HISS gives H_i near the SiO2/Al0.25Ga0.75N interface, both polar faces of Al0.25Ga0.75N (d = 1.5 Å into a-SiO2 from the metal-polar (0001) Al0.25Ga0.75N interface (#1), bound to 1 O (q = +1) and to 1 Ga (q = -1)) (remark: one site in one model; shallow levels aren't counted) a stable charge with the Fermi level at the VBM of Al0.25Ga0.75N of 1 e and a stable charge with the Fermi level at the CBM of Al0.25Ga0.75N of -1 e.
r2SCAN predicts that an interfacial N dangling bond backed by two Si and one Ga, with H added, in Si3N4 on the polar faces of Al0.25Ga0.75N (1.4 Å into a-Si3N4 from interface 1, where Si3N4 meets the metal-polar (0001) face of Al0.25Ga0.75N) (remark: one site in one model; shallow levels aren't counted; a lower structure may be missing; the defect moves or rebonds away from this site; the carrier is trapped on other atoms nearby) has a stable charge with the Fermi level at the VBM of Al0.25Ga0.75N of 1 e and a stable charge with the Fermi level at the CBM of Al0.25Ga0.75N of 0.00 e.
r2SCAN predicts that V_N near the Al2O3/Al0.25Ga0.75N(0001) interface (at a depth of 1.5 Å in Al0.25Ga0.75N, measured from interface 1 between its Ga face (0001) and Al2O3) (remark: one site in one model; shallow levels aren't counted; the defect moves or rebonds away from this site; a lower state of another sort isn't counted) has a stable charge with the Fermi level at the VBM of Al0.25Ga0.75N of 3 e and a stable charge with the Fermi level at the CBM of Al0.25Ga0.75N of 1 e.